Computed values

GGA-PBEsol predicts that gray antimony (Sb) (remark: doubtful) has an average DOS within approximately ±0.4 eV of the Fermi level of 0.185 states/eV per atom. In the lab, ZrO2 (P42/nmc) shows a band gap of 5.8 eV (tetragonal). HSE06@PBE gives ZrO2 (P42/nmc) a calculated VBM–CBM gap of 6.06 eV. rSCAN predicts that CMgSeSn (R3m) (-1.6% [11-20] uniaxial strain) has a strain energy E_s of 1.442 meV per atom and an axial stress under uniaxial loading (tensile positive) of -1.364 GPa. GGA-PBE gives RuNiGa2 (P4/mmm) (at 6 GPa) a mean atomic volume of 12.8 Å3/atom.